Calculated properties

[r2SCAN+D3(BJ)] Ga8TeSe4S3 (space group P3m1), -2.4% biaxial strain in the (0001) plane: calculated direct band gap = 0.676 eV
[MACE-MPA-0+D3(BJ) (machine-learned potential)] La2AgAs2O (space group C2/m): average volume per atom = 21.7 Å³/atom